V$_{2}$SbO$_{6}$ (P4$_{2}$nm); r²SCAN+U; mean electron mass 9.40 m_e
KHC$_{4}$O$_{4}$Cl$_{2}$ (P1); HSE06 hybrid DFT; theoretical band gap 4.4 eV
Sc$_{4}$TaCo$_{5}$ (P4/mmm); r2SCAN meta-GGA; states at Fermi level with spin-orbit coupling 0.39 per eV per atom; cohesive energy with spin-orbit coupling 4.96 eV/atom
Li$_{2}$MoOF$_{5}$ (Cm); r²SCAN+U; electron mass (along a) 7.4 m_e; electron mass (along b) 28 m_e